Computed values

Within PET-OMAD-S (machine-learned potential), Hf<sub>2</sub>TaAg in Ama2 is found to have a transverse speed of sound in a polycrystal of 1.911 km/s and an elastic Debye temperature of 238.8 K.
The (110) surface of V2Mo13 in P-1 (8.3 Å film) was studied in GGA-PBEsol, where its density of states within about 0.2 eV of the Fermi level equals 0.887 states/eV per atom.